Relaxed structures from a DFT study of these cases, among others:
- tricarbonyl(trimethylenemethane)ruthenium adsorbed on a full inhibitor layer of ethanol (bound by EtOH + OH* → C2H5O* + H2O; 5.7 per nm²) on wurtzite CoO(0001) with 5.7 bridging OH per nm² (a model of cobalt's native oxide)
- the reaction Ru(tmm)(CO)3 → C7H5O3Ru* + H* (by C-H scission; Ru(tmm)(CO)3 = tricarbonyl(trimethylenemethane)ruthenium) at a full inhibitor layer of ethanol (bound by EtOH + OH* → C2H5O* + H2O; 5.7 per nm²) on wurtzite CoO(0001) with 5.7 bridging OH per nm² (a model of cobalt's native oxide)
- the reaction [C2H5O]* + Ru(tmm)(CO)3 → [C2H5O]Ru(tmm)(CO)2* + CO (Ru(tmm)(CO)3 = tricarbonyl(trimethylenemethane)ruthenium) at a full inhibitor layer of ethanol (bound by EtOH + OH* → C2H5O* + H2O; 5.7 per nm²) on wurtzite CoO(0001) with 5.7 bridging OH per nm² (a model of cobalt's native oxide)
- the reaction Ru(tmm)(CO)3 → Ru(tmm)(CO)2* + CO (Ru(tmm)(CO)3 = tricarbonyl(trimethylenemethane)ruthenium) at a full inhibitor layer of ethanol (bound by EtOH + OH* → C2H5O* + H2O; 5.7 per nm²) on wurtzite CoO(0001) with 5.7 bridging OH per nm² (a model of cobalt's native oxide)
- tricarbonyl(trimethylenemethane)ruthenium adsorbed on a full inhibitor layer of ethanol (bound by EtOH + OH* → C2H5O* + H2O; 5.7 per nm²), less one molecule per cell, on wurtzite CoO(0001) with 5.7 bridging OH per nm² (a model of cobalt's native oxide)
- the reaction Ru(tmm)(CO)3 → C7H5O3Ru* + H* (by C-H scission, and then H2O leaves to the gas; Ru(tmm)(CO)3 = tricarbonyl(trimethylenemethane)ruthenium) at a full inhibitor layer of ethanol (bound by EtOH + OH* → C2H5O* + H2O; 5.7 per nm²), less one molecule per cell, on wurtzite CoO(0001) with 5.7 bridging OH per nm² (a model of cobalt's native oxide)
- the reaction Ru(tmm)(CO)3 → Ru(tmm)(CO)2* + CO (Ru(tmm)(CO)3 = tricarbonyl(trimethylenemethane)ruthenium) at a full inhibitor layer of ethanol (bound by EtOH + OH* → C2H5O* + H2O; 5.7 per nm²), less one molecule per cell, on wurtzite CoO(0001) with 5.7 bridging OH per nm² (a model of cobalt's native oxide)
- the reaction O-H* + Ru(tmm)(CO)3 → O-Ru(CO)3(tmm·H)* (Ru(tmm)(CO)3 = tricarbonyl(trimethylenemethane)ruthenium) at a full inhibitor layer of ethanol (bound by EtOH + OH* → C2H5O* + H2O; 5.7 per nm²), less one molecule per cell, on wurtzite CoO(0001) with 5.7 bridging OH per nm² (a model of cobalt's native oxide)

They can include metastable forms and reference structures, such as a clean host or a free molecule. Learned potentials proposed many of the starting structures, and made any amorphous part.

A slab (C14Co48H44O56), relaxed in r2SCAN+rVV10 with the first 40 atoms held:
162
Lattice="12.7368 0 0 -6.3684 11.0304 0 0 0 25" pbc="T T F"
H 1.754 0.906 6.001
H 8.122 0.905 6.001
H 0.161 3.662 6
H 6.529 3.664 6.001
H -1.429 6.42 6.001
H 4.937 6.42 6.001
H -3.023 9.176 6.001
H 3.343 9.177 6.001
O 1.616 0.841 6.953
O 7.983 0.842 6.953
O 4.662 0.851 7.036
O 11.029 0.853 7.035
O 0.023 3.599 6.952
O 3.07 3.609 7.035
O 6.391 3.6 6.953
O 9.437 3.61 7.036
O -1.568 6.356 6.953
O 1.477 6.366 7.035
O 4.799 6.357 6.953
O 7.845 6.368 7.035
O -3.161 9.113 6.953
O -0.115 9.124 7.035
O 3.206 9.114 6.953
O 6.253 9.125 7.036
Co -0.131 1.685 7.573
Co 6.237 1.686 7.574
Co -1.722 4.443 7.574
Co 4.645 4.444 7.574
Co -3.314 7.199 7.574
Co 3.053 7.201 7.574
Co -4.906 9.958 7.574
Co 1.461 9.959 7.574
Co 3.227 1.888 7.74
Co 9.595 1.89 7.74
Co 1.635 4.645 7.739
Co 8.002 4.647 7.74
Co 0.044 7.403 7.741
Co 6.411 7.405 7.739
Co -1.549 10.16 7.74
Co 4.818 10.162 7.739
O -0.078 1.84 9.522
O 6.276 1.852 9.519
O -1.609 4.562 9.522
O 4.757 4.606 9.516
O -3.203 7.333 9.52
O 3.113 7.373 9.51
O -4.825 10.141 9.531
O 1.483 10.155 9.532
O 9.545 1.818 9.677
O 3.118 1.851 9.694
O 1.613 4.627 9.686
O 7.979 4.595 9.715
O -0.009 7.386 9.713
O 6.389 7.352 9.684
O 4.786 10.048 9.681
O -1.587 10.111 9.693
Co 4.716 6.457 10.127
Co -3.237 9.186 10.134
Co 3.081 9.217 10.127
Co 1.483 0.937 10.246
Co 7.888 0.956 10.186
Co -0.006 3.675 10.203
Co 6.315 3.682 10.189
Co -1.619 6.393 10.192
Co 4.702 0.924 10.314
Co 11.131 0.879 10.308
Co 3.198 3.707 10.363
Co 9.594 3.651 10.35
Co 1.586 6.459 10.387
Co 7.979 6.465 10.358
Co -0.02 9.216 10.444
Co 6.397 9.183 10.371
O 4.662 6.487 12.037
O 7.889 1.124 12.128
O 0.128 3.616 12.107
O -1.637 6.223 12.114
O -3.222 9.089 12.055
O 2.986 9.278 12.055
O 11.083 0.743 12.249
O 1.432 0.947 12.198
O 6.404 3.652 12.183
O 4.602 0.855 12.328
O 9.601 3.57 12.313
O 3.3 3.723 12.293
O 1.574 6.459 12.348
O 7.933 6.471 12.35
O 6.457 9.144 12.349
O -0.039 9.232 12.43
Co 6.178 1.792 12.463
Co 8.048 4.58 12.61
Co -3.107 7.302 12.747
Co 3.152 7.471 12.73
Co 4.854 4.718 12.789
Co 4.698 9.938 12.819
Co -4.687 10.154 12.751
Co 1.537 10.322 12.787
Co -0.142 1.874 12.871
Co 2.978 1.875 13.046
Co -1.444 4.47 12.968
Co -0.142 7.287 13.018
Co 1.56 4.59 13.118
Co 6.208 7.3 13.057
Co -1.794 10.018 13.092
Co 9.609 1.722 13.188
O -1.823 8.082 14.122
O 4.488 8.317 14.052
O 11.219 2.608 14.179
O -0.064 5.463 14.179
O 5.857 5.692 14.236
O -3.395 10.886 14.175
O 8.973 0.13 14.282
O 1.86 2.976 14.346
H 7.678 4.652 14.475
H 6.41 0.575 15.112
C 6.829 5.136 15.056
H -0.077 5.387 15.137
H -5.767 10.065 15.245
H 0.731 0.804 15.263
H 7.345 2.062 15.271
H 4.121 4.171 15.284
H 7.874 6.987 15.377
H 4.221 2.421 15.535
C -1.819 7.814 15.509
C 4.374 8.406 15.464
C -3.761 10.811 15.54
C 8.493 0.252 15.601
C -1.399 2.729 15.581
H 6.415 4.299 15.636
H 2.441 7.462 15.555
C 7.207 1.059 15.688
C 2.219 3.226 15.685
H -2.487 4.585 15.682
H -1.67 6.738 15.673
H 4.014 9.406 15.737
C -5.264 10.914 15.723
H -0.422 3.164 15.825
H 3.811 6.354 15.756
H 0.246 8.369 15.771
H 9.248 3.15 15.928
C 3.723 3.338 15.872
H -2.798 8.057 15.943
H 5.368 8.284 15.915
H 11.309 1.731 16.042
H 1.75 4.166 16.023
C 7.459 6.166 15.972
C 3.434 7.348 16.004
H -3.409 9.867 15.972
H 1.945 10.28 16.019
H 3.108 0.586 16.096
C 10.225 3.592 16.143
H -0.902 9.675 16.094
H 9.263 0.723 16.23
C -0.73 8.602 16.209
H 1.826 2.432 16.337
H 8.264 5.732 16.568
H 6.703 6.575 16.645
H 6.869 1.159 16.723
H -5.538 10.917 16.782
H 3.982 3.502 16.922
H 3.331 7.428 17.09
H 10.318 3.708 17.226
H -0.693 8.37 17.276

A slab (C21Co48H50O59Ru), relaxed in r2SCAN+rVV10 with the first 40 atoms held:
179
Lattice="12.7368 0 0 -6.3684 11.0304 0 0 0 30" pbc="T T F"
H 1.754 0.906 6
H 8.122 0.905 6.001
H 0.161 3.662 6
H 6.529 3.664 6.001
H -1.429 6.42 6.001
H 4.937 6.42 6
H -3.023 9.176 6.001
H 3.343 9.177 6.001
O 1.616 0.841 6.953
O 7.983 0.842 6.953
O 4.662 0.851 7.036
O 11.029 0.853 7.035
O 0.023 3.599 6.952
O 3.07 3.609 7.035
O 6.391 3.6 6.953
O 9.437 3.61 7.036
O -1.568 6.356 6.953
O 1.477 6.366 7.035
O 4.799 6.357 6.953
O 7.845 6.368 7.035
O -3.161 9.113 6.953
O -0.115 9.124 7.035
O 3.206 9.114 6.953
O 6.253 9.125 7.036
Co -0.131 1.685 7.573
Co 6.237 1.686 7.574
Co -1.722 4.443 7.574
Co 4.645 4.444 7.575
Co -3.314 7.199 7.574
Co 3.053 7.201 7.575
Co -4.906 9.958 7.574
Co 1.461 9.959 7.574
Co 3.227 1.888 7.74
Co 9.595 1.89 7.74
Co 1.635 4.645 7.739
Co 8.002 4.647 7.74
Co 0.044 7.403 7.741
Co 6.411 7.405 7.74
Co -1.549 10.16 7.74
Co 4.818 10.162 7.739
O -0.027 1.874 9.525
O 6.308 1.88 9.515
O -1.636 4.541 9.533
O 4.732 4.585 9.521
O -3.213 7.291 9.521
O 3.119 7.356 9.519
O -4.849 10.107 9.529
O 1.552 10.188 9.512
O 9.547 1.808 9.702
O 3.172 1.867 9.667
O 1.565 4.618 9.712
O 7.985 4.602 9.719
O -0.026 7.354 9.701
O 6.367 7.356 9.703
O -1.624 10.076 9.657
O 4.819 10.092 9.682
Co -3.261 9.146 10.118
Co 3.138 9.216 10.105
Co 1.55 0.924 10.169
Co 4.758 0.912 10.249
Co 7.864 0.974 10.233
Co 6.31 3.698 10.218
Co -1.641 6.363 10.197
Co 4.718 6.423 10.176
Co 11.181 0.911 10.318
Co -0.057 3.679 10.281
Co 0.01 9.235 10.283
Co 9.567 3.646 10.371
Co 3.179 3.701 10.369
Co 1.583 6.463 10.371
Co 7.956 6.464 10.389
Co 6.376 9.183 10.435
O -3.242 9.007 12.028
O 3.122 9.238 12.019
O 1.649 0.918 12.097
O -1.602 6.214 12.142
O 4.611 6.336 12.079
O 4.742 0.752 12.165
O 7.781 1.096 12.199
O -0.066 3.706 12.236
O 6.406 3.681 12.16
O 0.063 9.311 12.237
O 11.243 0.882 12.268
O 3.121 3.653 12.307
O 9.585 3.577 12.38
O 1.511 6.524 12.39
O 7.943 6.489 12.384
O 6.398 9.154 12.415
Co 7.998 4.601 12.682
Co -0.163 7.431 12.678
Co 3.192 7.455 12.742
Co -4.684 10.11 12.717
Co 1.658 10.272 12.702
Co 9.557 1.686 12.824
Co 0.134 1.856 12.816
Co 6.131 1.885 12.845
Co 1.546 4.62 12.844
Co -3.086 7.276 12.81
Co -1.721 9.991 12.919
Co 3.215 1.716 13.033
Co 4.771 4.571 12.965
Co 4.687 10.056 13.029
Co 6.156 7.248 13.076
Co -1.573 4.553 13.175
O -1.594 8.164 14.004
O 9.399 0.009 14.082
O 4.749 2.638 14.148
O 4.481 8.252 14.078
O -3.304 10.774 14.089
O 5.866 5.639 14.255
O 0.584 1.816 14.713
H 7.839 5.277 14.808
H -6.205 10.836 14.816
O 1.362 4.275 14.851
H 0.842 9.079 14.869
H 11.518 0.874 14.99
H 1.08 3.308 14.959
H 6.707 3.9 14.956
H 7.138 1.013 15.124
C -1.678 4.117 15.123
C 6.795 4.99 15.084
H -1.335 3.072 15.158
H 0.57 4.734 15.191
H -3.767 8.36 15.196
H -0.451 10.232 15.222
C -0.159 0.764 15.271
H 8.434 2.2 15.347
C -1.064 8.171 15.322
H 3.152 2.311 15.435
C 4.154 2.771 15.442
H -5.269 9.269 15.378
C 9.084 0.151 15.461
H 3.588 6.152 15.47
H -0.623 7.189 15.521
C 4.437 8.124 15.493
C -0.033 9.259 15.502
C -3.466 10.486 15.469
H 3.987 3.837 15.644
H 2.391 7.454 15.601
C 8.053 1.229 15.681
C -4.234 9.197 15.722
H 2.389 0.296 15.942
H -2.72 6.467 15.901
C 3.385 7.126 15.921
H 5.42 7.803 15.857
H 4.232 9.104 15.94
H 2.356 10.226 15.852
H -2.481 10.412 15.945
H 9.993 0.396 16.023
H -1.865 8.311 16.055
C 10.097 4.329 16.155
H 5.139 1.098 16.385
C 6.577 5.328 16.549
H 0.298 9.316 16.54
C 4.955 2.158 16.566
C -2.886 5.668 16.609
H 7.794 1.315 16.738
H 5.916 2.657 16.686
C -0.094 0.622 16.782
H 5.527 5.166 16.799
H 6.824 6.372 16.755
H -4.252 8.963 16.791
H 10.307 2.346 17.022
H 3.364 7.008 17.007
H 5.773 10.727 17.082
H 0.929 0.589 17.152
C 10.018 3.369 17.223
H 7.187 4.694 17.194
H -0.596 1.453 17.277
H 9.089 5.847 17.356
H 4.399 2.253 17.502
Ru -1.036 4.783 17.457
C 0.095 6.32 17.542
C 0.505 3.666 17.748
O 0.742 7.23 17.812
O 1.488 3.118 17.963
H 9.252 3.495 17.983
C -1.507 4.979 19.272
O -1.815 5.067 20.372

A slab (C21Co48H48O58Ru), relaxed in r2SCAN+rVV10 with the first 40 atoms held:
176
Lattice="12.7368 0 0 -6.3684 11.0304 0 0 0 30" pbc="T T F"
H 1.754 0.906 6
H 8.122 0.905 6.001
H 0.161 3.662 6
H 6.529 3.664 6.001
H -1.429 6.42 6.001
H 4.937 6.42 6
H -3.023 9.176 6.001
H 3.343 9.177 6.001
O 1.616 0.841 6.953
O 7.983 0.842 6.953
O 4.662 0.851 7.036
O 11.029 0.853 7.035
O 0.023 3.599 6.952
O 3.07 3.609 7.035
O 6.391 3.6 6.953
O 9.437 3.61 7.036
O -1.568 6.356 6.953
O 1.477 6.366 7.035
O 4.799 6.357 6.953
O 7.845 6.368 7.035
O -3.161 9.113 6.953
O -0.115 9.124 7.035
O 3.206 9.114 6.953
O 6.253 9.125 7.036
Co -0.131 1.685 7.573
Co 6.237 1.686 7.574
Co -1.722 4.443 7.574
Co 4.645 4.444 7.575
Co -3.314 7.199 7.574
Co 3.053 7.201 7.575
Co -4.906 9.958 7.574
Co 1.461 9.959 7.574
Co 3.227 1.888 7.74
Co 9.595 1.89 7.74
Co 1.635 4.645 7.739
Co 8.002 4.647 7.74
Co 0.044 7.403 7.741
Co 6.411 7.405 7.74
Co -1.549 10.16 7.74
Co 4.818 10.162 7.739
O -0.024 1.834 9.528
O 6.305 1.894 9.505
O -1.613 4.529 9.54
O 4.742 4.592 9.519
O -3.21 7.334 9.53
O 3.119 7.358 9.518
O -4.865 10.115 9.536
O 1.531 10.182 9.512
O 9.54 1.815 9.694
O 3.185 1.871 9.662
O 1.559 4.607 9.717
O 8.002 4.609 9.716
O -0.044 7.359 9.695
O 6.369 7.366 9.697
O -1.669 10.066 9.662
O 4.8 10.074 9.68
Co 3.119 9.218 10.115
Co 1.571 0.916 10.197
Co 4.766 0.906 10.237
Co 7.86 0.977 10.208
Co 6.325 3.708 10.214
Co -1.659 6.362 10.188
Co 4.727 6.433 10.166
Co -3.304 9.173 10.223
Co 11.16 0.894 10.308
Co -0.053 3.628 10.275
Co 3.196 3.699 10.344
Co 1.57 6.474 10.335
Co -0.024 9.243 10.278
Co 9.576 3.646 10.377
Co 7.964 6.478 10.372
Co 6.37 9.192 10.458
O 3.058 9.221 12.033
O 4.779 0.75 12.147
O 1.755 0.982 12.099
O 6.428 3.695 12.149
O -1.615 6.176 12.13
O 4.627 6.335 12.07
O -3.395 9.06 12.142
O 11.159 0.861 12.248
O 7.769 1.095 12.163
O 0.01 9.292 12.233
O 0.005 3.549 12.265
O 3.137 3.686 12.305
O 9.611 3.581 12.386
O 1.486 6.516 12.363
O 7.94 6.489 12.359
O 6.335 9.164 12.422
Co 1.541 4.629 12.606
Co 8.023 4.608 12.673
Co -0.199 7.415 12.678
Co 3.184 7.426 12.716
Co 1.59 10.274 12.698
Co 9.515 1.691 12.84
Co 6.144 1.887 12.831
Co -3.102 7.285 12.789
Co 0.105 1.684 12.85
Co -1.78 9.98 12.905
Co 3.286 1.76 13
Co 4.814 4.602 12.974
Co 4.61 10.016 13.038
Co -4.808 10.224 13.008
Co -1.491 4.494 13.133
Co 6.165 7.267 13.071
O -1.603 8.089 14.002
O 9.29 0.023 14.082
O 4.818 2.739 14.119
O 4.419 8.174 14.104
O -3.099 10.866 14.177
O 0.514 0.501 14.342
O 5.934 5.659 14.256
H 7.92 5.276 14.762
H 6.77 3.915 14.943
H 0.859 8.915 14.903
H -0.897 2.947 15.026
C -1.356 3.95 15.036
H 5.444 10.21 15.03
H 11.389 0.893 15.091
H 7.099 1.148 15.145
C 6.877 5.003 15.063
H -3.65 8.364 15.052
C 12.218 0.191 15.241
H -5.162 9.268 15.214
H -0.407 10.115 15.196
H 3.16 2.241 15.284
H 3.68 5.911 15.276
C -1.079 8.07 15.322
H 8.479 2.23 15.411
C 4.133 2.761 15.372
H 2.31 7.038 15.418
C 8.973 0.137 15.461
H -0.654 7.079 15.51
C 4.264 7.958 15.499
C -0.026 9.137 15.509
C -3.359 10.468 15.513
H 3.894 3.804 15.619
C -4.145 9.162 15.608
C 8.024 1.28 15.713
C 3.318 6.81 15.78
H 2.17 10.23 15.815
H -2.617 6.163 15.909
H 5.245 7.744 15.942
H 2.451 0.231 16.019
H 9.886 0.291 16.044
H 3.886 8.872 15.975
C -2.307 4.029 16.098
H -1.881 8.213 16.054
H -2.413 10.347 16.054
H 5.161 1.101 16.277
C 4.909 2.136 16.506
C 6.7 5.352 16.532
C -2.675 5.326 16.593
H 0.281 9.205 16.553
C -0.12 0.218 16.709
H 5.833 2.684 16.688
H 6.984 6.387 16.731
H -4.233 8.841 16.652
H 7.765 1.351 16.772
H 5.649 5.222 16.8
H 10.869 2.061 16.913
H 3.251 6.606 16.851
H 0.309 1.184 16.968
H -5.766 10.474 16.955
C 10.484 3.044 17.142
H 7.299 4.697 17.166
H 11.736 0.053 17.337
Ru -0.703 4.606 17.34
H 4.311 2.152 17.418
H 9.321 5.403 17.377
C 0.906 3.585 17.479
C 0.271 6.245 17.467
O 1.907 3.037 17.605
O 0.822 7.201 17.788
H 9.741 3.083 17.932
C -1.094 4.678 19.181
O -1.353 4.675 20.297
